First-principles data

Compound & System & Theory & Remark & CBM depth below vacuum [eV] \\
\hline
manganese bromide & free-standing 2D crystal & PBEsol+U & - & 3.19 \\
chromium(III) bromide & free-standing 2D crystal & PW91 & - & 4.81 \\
indium monotelluride & free-standing 2D crystal & DFT-LDA & - & 3.95 \\
MoSSe & sheet, +1% uniaxial strain in its plane, at right angles to a shortest lattice vector & DFT (PBE) & doubtful & 4.32 \\
Sn2STe & sheet, +1% biaxial strain in its plane & DFT (PBEsol) & - & 3.62 \\
ZrS2 & sheet & DFT (PBE) & - & 5.33 \\
SnPbO$_2$ & free-standing 2D crystal & DFT (PBE) & - & 2.18 \\
ordered W$_{0.5}$Mo$_{0.5}$S$_2$ & free-standing 2D crystal, uniaxial strain ε$_{xx}$ = +3.2%, x ∥ shortest lattice vector & DFT (PBEsol) & - & 4.24 \\
ordered GaSe$_{0.5}$S$_{0.5}$ & free-standing 2D crystal & HSE06 hybrid DFT & doubtful & 3.53 \\
BiSbTe$_3$ & free-standing 2D crystal, +0.75% in-plane uniaxial strain perpendicular to the shortest lattice vector & DFT (PBEsol) & - & 4.43 \\
GeSSe & free-standing 2D crystal, +1.5% equibiaxial in-plane strain & PBE+D3(BJ) & doubtful & 5.94 \\
AsSbSTe$_2$ & free-standing 2D crystal, +1.5% equibiaxial in-plane strain & DFT (PBEsol) & doubtful: the k-points may have missed a band edge, or a crossing of bands & 5.06 \\
ordered PtS$_{0.5}$Se$_{1.5}$ & free-standing 2D crystal, +2.4% equibiaxial in-plane strain & DFT (PBEsol) & doubtful & 4.68 \\
tungsten telluride & free-standing 2D crystal, uniaxial strain ε$_{xx}$ = +3%, x ∥ shortest lattice vector & HSE06@PBE & - & 3.33 \\
SnHfS$_4$ & free-standing 2D crystal, uniaxial strain ε$_{xx}$ = +4.5%, x ∥ shortest lattice vector & DFT (PBEsol) & - & 6.22 \\
BiSb$_3$Te$_6$ & free-standing 2D crystal & PBE+D3 & - & 3.94 \\